At the r2SCAN+rVV10 level, La$_4$CSe$_3$ (#13) shows a DOS at E$_F$ of 0.41 per eV per atom.
According to r²SCAN, CuPd$_5$Se$_8$ (#216) has a DOS at E$_F$ of 0.50 per eV per atom.
At the r²SCAN level, TiPd6Al2 (C2/m) shows a DOS at E$_F$ of 0.44 per eV per atom.
At the r2SCAN+rVV10 level, InF (#129) shows a DOS at E$_F$ of 0.076 per eV per atom.
At the r²SCAN level, LaFeC$_2$ (#76) shows a DOS at E$_F$ of 0.042 per eV per atom.
According to r²SCAN, Mn$_2$RhPt$_5$ (#55) has a DOS at E$_F$ of 0.71 per eV per atom.
At the r²SCAN level, MgPtGa$_5$ (#123) shows a DOS at E$_F$ of 0.32 per eV per atom.
According to r²SCAN, CrRh$_3$S$_4$ (#215) has a DOS at E$_F$ of 0.58 per eV per atom.
According to r²SCAN, ScMg$_3$Rh$_4$ (#166) has a DOS at E$_F$ of 0.43 per eV per atom.
According to r²SCAN, CuAu (#221) has a DOS at E$_F$ of 0.28 per eV per atom.
At the r²SCAN level, Ta4CoNi (I422) shows a DOS at E$_F$ of 0.96 per eV per atom.
According to r²SCAN, Mo$_5$Cr$_4$ (#139) has a DOS at E$_F$ of 0.32 per eV per atom.